{"formula": "Ba2Pb", "sg": "C2/m", "xc": "HSE06", "D_calc [g/cm^3]": 6.09, "signed distance to the hull of all other phases (positive above) [meV per atom]": 44}
{"formula": "Hf3BeB5", "sg": "P-62m", "xc": "r2SCAN", "D_calc [g/cm^3]": 10.74, "signed distance to the hull of all other phases (positive above) [meV per atom]": -17, "atomization energy per atom [eV per atom]": 6.94, "DOS(E_F) [per eV per atom]": 0.18}